Computed values

According to PET-OMat-S (machine-learned potential), hexagonal intermetallic TaZnPd6 in P-6m2 has an E_form of -0.43 eV/atom. According to HSE06, cubic barium iridium nickel oxide Ba2IrNiO6 in Fm-3m (remark: doubtful: it includes the strain energy of another functional's geometry) has an E_form of -1.79 eV/atom. At the HSE06 level, tetragonal intermetallic MgPd5Ag2 in I4/mmm shows an E_form of -0.36 eV/atom. At the r2SCAN level, Fe3Sn in Pm-3n shows an E_form of 0.09 eV/atom. At the r2SCAN level, tetragonal neptunium phosphide NpP2 in P4/nmm shows an E_form of -0.96 eV/atom. According to r2SCAN, ZrRhGa in P63/mmc has an E_form of -0.83 eV/atom. According to r2SCAN, NbCoAl5 in P4/mmm has an E_form of -0.38 eV/atom. At the N12 level, tetragonal intermetallic MnNi6Hg in P4/mmm (remark: doubtful: it includes the strain energy of another functional's geometry) shows an E_form of 0.04 eV/atom.